Y2MnZn4Ga3 (P-4m2, tetragonal) was studied in DFT (PBEsol), where its magnetic moment per atom equals 0.36 μB/atom.
Within DFT-LDA, CSe<sub>2</sub> (P4<sub>2</sub>/mnm) (at a pressure of 1.5 GPa) is found to have a calculated minimum direct band gap of 1.682 eV.